Calculated properties

(0001)-oriented CuBr surface (space group P6_3/mmc); HSE06, with the vacuum from r²SCAN+rVV10; HSE06-calculated ionization energy (IE) 6.42 eV; EA (HSE06) 4.33 eV